Ti2V2Si3Pd (Pm, monoclinic), uniaxial strain ε = +2% along [001] | PBEsol | DOS near E_F (about ±0.2 eV) 0.733 states/eV per atom
ordered BaNb0.5Ta0.5O3 (P4/mmm, tetragonal) | LAK | DOS near E_F (about ±0.2 eV) 0.251 states/eV per atom
LuRu3B2 (lutetium ruthenium boride) (P6/mmm, hexagonal) | WC | DOS near E_F (about ±0.2 eV) 0.620 states/eV per atom
NiAs-type CrTe | revTPSS | DOS near E_F (about ±0.2 eV) 0.468 states/eV per atom | mean Fermi velocity ⟨v_F⟩ 3.896 10⁵ m/s | electron spin polarization in an energy window around E_F 62.40 % | maximum site-projected spin moment 3.759 Bohr magnetons [lab value: ordered moment 2.45 μB (NiAs type, for Cr)]
ordered Co2Hf0.5Zr0.5Si2 (Cmmm, orthorhombic), uniaxial strain ε = +1.5% along [010] | AM05 | DOS near E_F (about ±0.2 eV) 0.507 states/eV per atom
Hf2GeSn (R3m) | WC | DOS near E_F (about ±0.2 eV) 0.494 states/eV per atom | mean Fermi velocity ⟨v_F⟩ 4.334 10⁵ m/s
Zr-Cu-Ga compound Zr3Cu4Ga2 (P-62m, hexagonal) | PBEsol | DOS near E_F (about ±0.2 eV) 0.555 states/eV per atom
CuC2N2Te2 (C2/m, monoclinic) | PBE | DOS near E_F (about ±0.2 eV) 0.114 states/eV per atom